{"compound": "adsorbed Ir monomer on Cu(100) stretched biaxially by 3%", "method": "RPBE", "remark": "the same calculation in r2SCAN+rVV10 missed its lab check on metal adatoms", "adatom adsorption energy E_ads (gas-phase atom as zero, negative if bound) [eV]": -4.406}
{"compound": "a single Ru adatom on Ru(0001) with Ga in a quarter of its top layer", "method": "PBEsol", "remark": "the same calculation in r2SCAN+rVV10 missed its lab check on metal adatoms; functionals disagree on its spin; the added element's arrangement is assumed", "adatom adsorption energy E_ads (gas-phase atom as zero, negative if bound) [eV]": -6.105}
{"compound": "single adsorbed Mo atom on Mo(110) surface-alloyed with Au to 25% of the top layer", "method": "RPBE", "remark": "the same calculation in r2SCAN+rVV10 missed its lab check on metal adatoms; the adatom is metastable, as it's lower once it enters or rearranges the surface; the added element's arrangement is assumed", "adatom adsorption energy E_ads (gas-phase atom as zero, negative if bound) [eV]": -4.668}
{"compound": "Mo monomer on W(110) with a quarter of the first-layer atoms replaced by Mg", "method": "r2SCAN+rVV10", "remark": "this method missed its lab check on metal adatoms; the added element's arrangement is assumed", "adatom adsorption energy E_ads (gas-phase atom as zero, negative if bound) [eV]": -5.390}